DFT results

LAK on r²SCAN geometries run on amorphous InGaZnO₄ quenched at 3 K/ps, In atom (bonded to 5 O and 1 H; to 6 O without the defect; 1.97 Å from the defect) at an O vacancy holding one H (charge +1; as H on metal; the missing O was bonded to 2 In and 1 Zn; nearest metals Zn at 2.1 Å, In at 2.1 Å, In at 2.1 Å, Ga at 3.0 Å and Zn at 3.5 Å) (remark: such values missed their lab check, which had only other elements; a learned potential made the glass; the sign means little, as η is near 1) finished: ¹¹⁵In C_Q = -196 MHz